the reaction CH2CHCH2O* + O* → CH2CHCHO* + OH* on Ru(0001) / harmonic transition-state theory on r²SCAN+rVV10//rev-vdW-DF2 (remark: the same calculation in rev-vdW-DF2 missed its lab check on barriers) / log10 of the forward rate constant in s⁻¹ (200 °C, per site at unit coverages): -3.4 / log10 of the forward rate constant in s⁻¹ (300 °C, per site at unit coverages): -0.4 / log10 of the forward rate constant in s⁻¹ (400 °C, per site at unit coverages): 1.7 / log10 of the backward rate constant in s⁻¹ (300 °C, per site at unit coverages): 1.0
surface reaction CH3CH2OH(ads) + Cl(ads) → CH3CH2O(ads) + HCl(ads) on Mo(110) / harmonic transition-state theory on RPBE//rev-vdW-DF2 / log10 of the forward rate constant in s⁻¹ (200 °C, per site at unit coverages): -0.7 / log10 of the forward rate constant in s⁻¹ (300 °C, per site at unit coverages): 1.8 / log10 of the forward rate constant in s⁻¹ (400 °C, per site at unit coverages): 3.5 / log10 of the backward rate constant in s⁻¹ (300 °C, per site at unit coverages): 7.1